compound  space group  functional  formation enthalpy [eV/atom]
SrAuNiBiSb  P4/nmm, #129  PET-OMat-S (machine-learned potential)  -0.47